1. the reactant complex of the gas-phase protolysis Ta(CH3)3Cl2 + CH3C(O)OH → Ta(CH3C(O)O)(CH3)2Cl2 + CH4, singlet: r2SCAN-D4//ωB97X-D3(BJ) (remark: not checked against measurements) relative enthalpy ΔH at 298 K (isolated reactants taken as zero) -42.0 kJ/mol
2. Ir_i in amorphous La2Hf2O7, q = +3, EF = Eg/2 above the VBM, average of the lowest-energy sites of all cells: r2SCAN+rVV10 on r2SCAN geometries (remark: not checked against measurements; a learned potential made the glass; the glass settled further in some cells) E_sol (ref. bulk Ir) 3.71 eV, solution energy (atomic Ir reference) -3.87 eV
3. zircon-type HfSiO4, Ti-H pair (Ti_Hf–H_i), charge +1, atom: Ti with 8 O at 1.91 to 2.33 Å, part of the defect: PBEsol ΔSCF on r2SCAN geometries (remark: such values missed their lab check, which had only other elements) Ti 2p binding energy minus that of titanium substituting for hafnium in charge state 0 0.34 eV
4. am-Ga2O3, O atom (bonded to 3 Ga; 2.91 Å from the defect) at interstitial H (charge -1; as H on metal; nearest metals Ga at 1.5 Å, Ga at 2.2 Å, Ga at 2.7 Å, Ga at 2.8 Å and Ga at 2.9 Å): LAK on r2SCAN geometries (remark: such values missed their lab check; a learned potential made the glass; usually not the lowest form at this charge) ¹⁷O quadrupole coupling constant (C_Q) 5.65 MHz
5. the reaction CH3CH2I* → C2H5* + I* on Rh(111) precovered with 1.9 acac per nm², 1.57 nm² cell, acac: acetylacetonate: rev-vdW-DF2 (remark: this method missed its lab check on clean surfaces' barriers) activation energy from the adsorbed reactant 0.40 eV, reverse activation energy relative to the separately adsorbed products 1.84 eV
6. CuAu-ordered Ga0.5Al0.5As (P-4m2), Pd interstitial, chemically ordered alloy: r²SCAN net atomic charge of Pd from Bader analysis, defect charge state +1 -0.27 e, net atomic charge of Pd from Bader analysis, defect charge state 0 -0.49 e
7. reaction Mo((CH3)3CN)2(N(CH3)2)2* → Mo((CH3)3CN)2(N(CH3)2)* + N(CH3)2* on Si-terminated tetragonal MoSi2(112) precovered with 19.4 Mo per nm², simulation cell of 1.65 nm² in the surface plane: rev-vdW-DF2 (remark: this method missed its lab check on clean surfaces' barriers; an adsorbed state may be short-lived; no saddle, as the path falls straight to the products) Ea along the proposed path (from the adsorbed reactant) 0.00 eV
8. SiO2 on 4H-SiC(11-20), O atom (bonded to 2 Si at 1.62 to 1.63 Å with an angle of 139°; 3.2 Å from the defect's centre; 3.5 Å into the amorphous SiO2 from the other interface) at interstitial C (charge -1; spin moment 1 μB; 4.5 Å into the amorphous SiO2 from the interface) in a stack: HSE06 ΔSCF (remark: atoms' shifts narrowly missed their lab check; one small model of the interface; the mean of any spin-split line) EB(O 1s, with defect) − EB(O 1s, same atom without defect) -0.31 eV
9. the gas-phase abstraction Sc(Me-amd)Cp2 + OH → Sc(CH3NC(CH2)NCH3)Cp2 + H2O, Me-amd: N,N'-dimethylacetamidinate: transition-state theory with Eckart tunneling on PW6B95-D3(BJ)//ωB97X-D3(BJ) (remark: not checked against measurements) log₁₀[k∞(100 °C)/(cm³ molec⁻¹ s⁻¹)] -12.6, log₁₀[k∞(200 °C)/(cm³ molec⁻¹ s⁻¹)] -12.8, log₁₀[k∞(300 °C)/(cm³ molec⁻¹ s⁻¹)] -12.9, log₁₀[k∞(400 °C)/(cm³ molec⁻¹ s⁻¹)] -13.0
10. gas-phase reaction Pt(CH3)2(cod) + SiHCl3 → Pt(SiCl3)(CH3)(cod) + CH4, cod: 1,5-cyclooctadiene: ωB97X-D3(BJ) r(Pt–Si) for the bond formed in the first product 2.28 Å, Mayer bond order between the newly bonded Pt and Si atoms in the first product 0.94, Hirshfeld atomic charge of platinum in product 1 0.26 e, H–C internuclear separation for the new bond in the second-listed product 1.10 Å, Mayer bond index for the H-C bond formed in the second product 1.00
11. bixbyite In2O3, Se at the O position, 1×10²⁰ cm⁻³ defects in the +4 charge state, Se displaced on relaxation into an interstitial–vacancy-like pair, without phonon–carrier scattering: HSE06 (partly with r2SCAN force constants) + T-matrix and Boltzmann transport (remark: the same calculation in r2SCAN missed its lab check on dopants that give free carriers; the defect's scattering is probably a little low) κL (300 K, defect IFC perturbation only) 6.50 W m-1 K-1
12. amorphous 1:1:2 indium-gallium-zinc oxide, O atom (bonded to 2 Ga and 1 Zn; 3.77 Å from the defect) at interstitial H (charge -1; as a hydroxyl; nearest metals Zn at 2.5 Å, Zn at 2.6 Å, Ga at 2.7 Å, In at 2.9 Å and Zn at 3.0 Å): r²SCAN (remark: not checked against measurements; a learned potential made the glass; metals trap two of the electrons, and in HSE06 such forms are almost never as stable as charge +1; includes a lasting rearrangement of the glass; without the cell's charged background, about 0.2 eV higher per unit of positive charge; with the core hole its sign may differ) initial-state O 1s core-level binding energy shift relative to the O average in the defect-free film 0.27 eV, O 1s BE shift (initial state only, same atom, defective minus pristine) -0.09 eV
13. H-phase WTe2 monolayer supported on a polar α-In2Se3-like Ga2S3 monolayer, 1×1 on 1×1 cells, the polar layer strained to fit, the polar layer's dipole away from H-WTe2, which lies on its sixfold side: r2SCAN+rVV10 (remark: not checked against measurements) absolute K-point VBM position (referenced to the vacuum above) -4.900 eV, share of the VBM partial charge density in layer 1 from the bottom 1 %, share of the VBM partial charge density in layer 2 from the bottom 99 %, CBM energy at the M point referenced to the top-surface vacuum level -4.743 eV, layer-resolved CBM weight (layer 1, numbered bottom to top) 96 %, layer-resolved CBM weight (layer 2, numbered bottom to top) 4 %
14. MgO, Os at the Mg position, charge +3, spin 3/2, about Oh symmetry, nucleus: O with 1 Os at 1.96 Å and 5 Mg at 2.17 to 2.33 Å, 1.96 Å from the atom with the most spin, mean of 6 alike: r2SCAN on HSE06 geometries (remark: in a test radical the isotropic part was over 25% off the all-electron value) Fermi contact hyperfine coupling a_iso of ¹⁷O -6.75 MHz, uniaxial hyperfine constant b of the oxygen-17 nucleus (A∥ = a + 2b) 3.95 MHz
15. a-InGaZnO4 (6.9 OH/nm²), band of the Si-H stretch of SiH2 bonded to two O (the lower in wavenumber of 2 such; one mode per cell) at the reacting site after the step O-H* + O-SiH2(NEt2)* → (O)2SiH2* + HNEt2 (earlier: SiH2(NEt2)2 binds at O-H and loses NEt2 as HNEt2), lateral cell size 1.2 nm²: PBEsol (remark: not checked against measurements; one small patch, and a learned potential made the glass; the product may have lower forms; rough, from few k-points) IR intensity per cell summed over both in-plane directions 360 km/mol
16. amorphous In-Ga oxide (In:Ga = 1:2), O atom (bonded to 3 Ga; 3.96 Å from the defect) at interstitial H (charge -1; as a hydroxyl; nearest metals Ga at 2.4 Å, Ga at 2.4 Å, Ga at 2.5 Å, Ga at 2.7 Å and In at 2.9 Å): r²SCAN (remark: such values missed their lab check; a learned potential made the glass; metals trap two of the electrons, and in HSE06 such forms are almost never as stable as charge +1; includes a lasting rearrangement of the glass) ¹⁷O quadrupole coupling constant (C_Q) 6.40 MHz, quadrupolar asymmetry parameter ηQ 0.16